Simulation summary

* Si(100)-(2×1), with one H on each dimer atom, etch step (*Si)2(*SiH)SnH + HCl(g) → (*Si)2SnHCl + *SiH2 (HCl breaking the Sn-Si dimer bond; Sn in place of the reacting Si atom), 1.18 nm² cell: r2SCAN+rVV10 Sn-Cl distance at the transition state (a bond that the reaction forms) 3.09 Å, Si-H distance at the transition state (a bond that the reaction forms) 1.69 Å, Cl-H distance at the transition state (a bond that the reaction breaks) 1.83 Å, Sn-Si distance at the transition state (a bond that the reaction breaks) 3.12 Å, lower bound on the transition state's imaginary frequency 734 cm-1
* NiAl in Pm$\bar{3}$m, Ag$_\text{Al}$: LAK + defect scattering theory (remark: not checked against measurements) residual resistivity in the dilute limit 2.42 μΩ cm per at.%